Sr2LaMn2O7 (space group I4mm), no spin | DFT-r2SCAN | volume per atom 11.9 Å^3/atom
La2Cu2AlInGa4 (space group Pmm2), +0.75% biaxial strain in the (100) plane | DFT-PBEsol | volume per atom 19.6 Å^3/atom
NaClF (space group I4/mmm), -1.6% biaxial strain in the (110) plane | DFT-HSE06 | volume per atom 17.5 Å^3/atom
CrRh<sub>4</sub> (space group I4/m), -3% biaxial strain in the (001) plane | DFT-r2SCAN | volume per atom 13.3 Å^3/atom